When interstitial Hf near the interface of monoclinic HfO2(001) on amorphous SiO2 (1.1 Å into the amorphous SiO2 from interface 2, bonded to 5 O at charge +4, bonded to 6 O at charge -2) is calculated with DFT (r2SCAN) (remark: one site in one model; includes a wider rearrangement of the stack; the defect moves or rebonds away from this site; not converged with the cell's size; the same calculation in HSE06 missed its lab check), the thermodynamic transition level ε(+4/+2) referenced to the valence band maximum of monoclinic HfO2 is 2.43 eV.